Calculated properties

gas-phase reaction TaF4(NiPr2) → TaF4 + NiPr2 by a collision-limit estimate on r2SCAN-D4//PBE0-D3(BJ) (remark: not checked against measurements) → log10 of an upper bound on the high-pressure rate constant in s⁻¹ at 200 °C -17.7, log10 of an upper bound on the high-pressure rate constant in s⁻¹ at 300 °C -11.1, log10 of an upper bound on the high-pressure rate constant in s⁻¹ at 400 °C -6.5
amorphous Al$_2$O$_3$ surface with an OH density of 7.2 nm⁻², reaction Ru(tmm)(CO)3 → Ru(tmm)(CO)2* + CO (Ru(tmm)(CO)3 = tricarbonyl(trimethylenemethane)ruthenium) at a full inhibitor layer of acetic acid (bound by AcOH + OH* → C2H3O2* + H2O; 5.4 per nm²), A = 1.11 nm² per cell by rev-vdW-DF2//r2SCAN+rVV10 (remark: not checked against measurements; a surface atom is drawn up, over an unknown barrier; one patch of a glass that a learned potential made; the reference layer relaxed to a lower form; the slab has a lower form) → energy change of reaction from isolated reactants to adsorbed products 1.94 eV, ΔE$_{rxn}$ (separated reactants → separated products) 2.10 eV
a-InGaO (In:Ga = 3:1), O atom (bonded to 4 In; 3.89 Å from the defect) at an O vacancy (charge +2; the missing O was bonded to 3 In; nearest metals In at 2.3 Å, In at 2.4 Å, In at 2.5 Å, In at 2.8 Å and Ga at 3.7 Å) by HSE06 on r2SCAN geometries (remark: such values missed their lab check; a learned potential made the glass; the sign means little, as η is near 1) → C_Q (e²qQ/h) of ¹⁷O -2.14 MHz
gaseous TaF5(OH2), name: aquapentafluorotantalum by ωB97M-V//ωB97X-D3(BJ) → Ta 5d weight in the excess-electron MO of the relaxed anion 69 %, F 2p weight in the excess-electron MO of the relaxed anion 17 %, Ta 6s weight in the excess-electron MO of the relaxed anion 4 %, residual weight of the relaxed anion's extra-electron orbital after projecting out the occupied free-atom shells 8 %, RMS radius of the excess-electron orbital in the relaxed anion 1.4 Å
In-Ga-Zn oxide (amorphous, 1:3:6 metal atomic ratio), O atom (bonded to 1 In, 1 Ga and 2 Zn; 2.85 Å from the defect) at an O vacancy holding one H (charge -1; as H on metal; the missing O was bonded to 1 In, 2 Ga and 1 Zn; nearest metals Ga at 1.7 Å, Ga at 1.7 Å, Zn at 1.9 Å, In at 2.6 Å and Ga at 3.2 Å) by HSE06 on r2SCAN geometries (remark: such values missed their lab check; a learned potential made the glass; metals trap two of the electrons, and in HSE06 such forms are almost never as stable as charge +1) → C_Q (e²qQ/h) of ¹⁷O 3.50 MHz
clean Co(0001) surface, tricarbonyl(trimethylenemethane)ruthenium adsorbed on a full inhibitor layer of aniline (bound by aniline → C6H6N* + ½ H2; 2.0 per nm²), less one molecule per cell,, A = 1.47 nm² per cell by r2SCAN+rVV10 → shortest distance from the molecule's C to the surface's Co 2.15 Å, precursor Ru height above the top non-hydrogen atom of the undisturbed layer 1.9 Å, q$_{Bader}$ of the adsorbed molecule -1.01 e
β-Ga2O3 in C2/m, vacancy of Ga, on the Ga site with 4 O neighbours at a mean 1.84 Å, net spin 2 μB at charge +1 and 1 μB at charge 0 by HISS + one-dimensional multiphonon theory with HSE06 coupling (remark: the same atoms are lower as another defect; one charge is never the lowest (negative U); from an extrapolated curve; other routes probably dominate; such values missed their lab check badly, and real capture can be far faster) → direct non-radiative multiphonon capture cross-section for electrons at 300 K, defect initially in charge state +1 4.8e-20 cm²
HfSiO$_4$ (hafnium orthosilicate) in I4$_1$/amd, Ga in an interstitial position, in the most stable geometry along its diffusion pathway by PBEsol (remark: not checked against measurements) → lowest principal value of the elastic dipole tensor for q = +1, E$_F$ = E$_{VBM}$ (positive = expansive) 6.9 eV, P$_2$ (principal elastic dipole components ordered P$_1$ ≤ P$_2$ ≤ P$_3$, positive = expansive), q = +1, E$_F$ = E$_{VBM}$ 16.6 eV, largest principal value of the elastic dipole tensor in charge state +1 with the Fermi level at the VBM (positive for lattice expansion) 22.0 eV
Al$_3$Pt$_2$ in P$\bar{3}$m1, jump of one matrix platinum atom into an adjacent vacant platinum site, hop length 4.21 Å, hop vector (1, 1, 0) in units of the lattice vectors a, b, c by PBEsol + a wind-force scattering model (remark: the same calculation in r2SCAN missed its lab check; its sign is often wrong in transition metals; the jump passes through an intermediate minimum) → electromigration wind-force coefficient K, Z*$_{wind}$ × ρ, with j parallel to the jump vector (negative = force in the direction of electron flow) -469 μΩ·cm
phosphorus adatom on a free-standing trigonal-prismatic (2H) WSe$_2$ monolayer by HSE06 (remark: the same atoms are lower as another defect; not checked against measurements) → formation energy when neutral (from black P) 3.26 eV
dissociation of adsorbed cyclo[C(CH$_2$CH$_3$)(SiI$_2$)CHCHCHCH] into adsorbed EtCp and SiI$_2$ on the Ru/Si-terminated (110) surface of CsCl-type RuSi by RPBE//rev-vdW-DF2 (remark: not checked against measurements) → reaction energy at infinite separation of the adsorbed species 0.75 eV
atomic O adsorbed on hydroxylated monoclinic ZrO2(001), with 7.5 bridging OH per nm², coverage 0.93 per nm² by ωB97M-V//r2SCAN+rVV10 (remark: not checked against measurements; a bond of the surface opens) → energy of adsorption, negative when adsorption is favorable -2.16 eV, adsorption energy E$_{ads}$, with ½ E(O$_2$) as the adsorbate reference 0.52 eV
F-covered AlN(0001) (3 F per 4 topmost Al) by r2SCAN ΔSCF on r2SCAN+rVV10 geometries (remark: its lab check passed, but had no case like this; the slab has an unscreened polarization field; its calibration, in a metal, may not carry over) → bulk-like Al 2p3/2 binding energy at about 5 Å depth (vacuum-level reference, calibrated using one measured line) 80.04 eV
alpha-trisilicon tetranitride, substitutional Bi on the Si site, substitutional on Wyckoff letter c (multiplicity 6), nitrogen coordination number 4, mean neighbour distance 1.74 Å by r2SCAN → on-site magnetic moment of Bi in the -4 charge state, integrated over the PAW sphere 0.31 μ_B
D019 Mg$_{0.25}$Cd$_{0.75}$, structure optimized with r2SCAN by r2SCAN + spin-orbit coupling + Boltzmann transport with a constant mean free path (remark: not checked against measurements) → transverse orbital magnetoresistance ratio averaged over three axes for field times mean free path of 100 T nm 5.2 %, transverse orbital magnetoresistance ratio averaged over three axes for field times mean free path of 1000 T nm 110 %, orbital Δρ/ρ (B ∥ I, three-axis average, Bℓ = 100 T nm) 2.8 %, orbital Δρ/ρ (B ∥ I, three-axis average, Bℓ = 1000 T nm) 39 %
gas-phase reaction Bi(OH)2 → Bi(OH) + OH by PBE0-D3(BJ) (remark: not checked against measurements) → BDE at 298 K 253.4 kJ/mol, reaction entropy at 298 K and 1 bar 127 J/(mol K)
the reaction WCl5* + BH2* → WCl4* + BH2Cl* on W(110) by harmonic transition-state theory on RPBE//rev-vdW-DF2 (remark: only an estimate, as no saddle converged) → common logarithm of the rate constant of the forward reaction in s⁻¹ per site, at 200 °C and unit coverages 10.8, common logarithm of the rate constant of the forward reaction in s⁻¹ per site, at 300 °C and unit coverages 10.8, common logarithm of the rate constant of the forward reaction in s⁻¹ per site, at 400 °C and unit coverages 10.9, 300 °C reverse rate constant per site at unit coverages, log10(k/s⁻¹) 11.9
NaCl-type yttrium monoantimonide, structure optimized with r2SCAN by r2SCAN + Boltzmann transport with a constant mean free path (remark: this method missed its lab check; without dispersion, so weakly bound layers or chains may lie too far apart; the mean Hall coefficient's sign depends on the scattering that is assumed; the bands' parts of the mean Hall coefficient nearly cancel, so unequal scattering could change even its sign) → weak-field ordinary Hall coefficient at 295 K -11.1 ×10⁻¹⁰ m³/C
thermal atomic layer deposition of Ru on Ru(0001) from RuOF$_4$ and Zn(C$_2$H$_5$)$_2$, with RuOF$_4$ dosed first, doses: 10 Pa for 2 s then 100 Pa for 10 s, with 5 s purges by a mean-field microkinetic model on optB88-vdW//rev-vdW-DF2 (worse than guessing on published processes) (remark: this model missed its lab check; no growth of Ru, with solid ZnF2 favoured; that may be false, as this functional puts deposition too far uphill) → net Ru atom uptake per ALD cycle at 200 °C 0.00 atoms/nm²
borophosphosilicate glass (Si$_{28}$B$_6$P$_4$O$_{75}$, B:P:Si = 3:2:14), one N2 molecule, most stable site in a single supercell, center 3.05 Å from the nearest unperturbed host atom, shortest guest–host distance d(N–O) = 2.91 Å, static by r2SCAN+rVV10 (remark: the glass is a bond-switching model) → guest harm. vib. freq. (highest, glass fixed) 2500 cm⁻¹, 2nd highest harmonic frequency from the guest-only partial Hessian 150 cm⁻¹, 3rd highest guest harmonic frequency in the frozen-host approximation 140 cm⁻¹, 4th highest harmonic vibrational wavenumber of the guest in the rigid glass 120 cm⁻¹, 5th highest harmonic vibrational wavenumber of the guest in the rigid glass 110 cm⁻¹, 6th highest harmonic vibrational wavenumber of the guest in the rigid glass 70 cm⁻¹
gas-phase reaction Ta(CH2SiMe3)Cl4 → TaCl4 + CH2SiMe3 by a collision-limit estimate on r2SCAN-D4//PBE0-D3(BJ) (remark: not checked against measurements) → log10 of an upper bound on the high-pressure rate constant in s⁻¹ at 200 °C -5.0, log10 of an upper bound on the high-pressure rate constant in s⁻¹ at 300 °C -0.5, log10 of an upper bound on the high-pressure rate constant in s⁻¹ at 400 °C 2.7
clean InN(0001) with N adatoms, reaction 2 N (adatoms) → N2(g) (desorption of a group V dimer) at two adatoms in neighbouring hollows (bare N and bare N), not counting the cost of moving one adatom there from the 2×2 pattern, 1.30 nm² cell by r2SCAN+rVV10 → R(N-N) in the transition-state geometry, new bond 2.14 Å, TS bond length r(N–In), shortest of 6 bonds broken in the reaction 2.15 Å, TS bond length r(N–In), longest of 6 bonds broken in the reaction 3.72 Å, lower bound on the imaginary vibrational wavenumber of the transition state 502 cm⁻¹
clean Si(001)-2×1, reaction SiF4(g) → SiF3* + F* (dissociative adsorption; the two halves go to the two atoms of one dimer) at whichever two nearby dimer atoms give the lowest path (bare Si and bare Si), 2.36 nm² cell by r2SCAN+rVV10 → d_Si-Si (new bond, final state) 2.31 Å, F-Si bond length of the newly formed bond in the product 1.61 Å
TiO$_2$ in the rutile structure with Al on 1 of the Ti sites and F on 1 of the O sites in 8 formula units, (101) epilayer commensurately strained on SnO$_2$, most stable atomic arrangement identified, sp. gr. P1 by r2SCAN+rVV10 (remark: not checked against measurements; for one orientation of the dopants) → O-projected weight of the valence band edge 0.95, normalized projection of the CBM onto Ti atoms 0.95, normalized projection of the CBM onto O atoms 0.05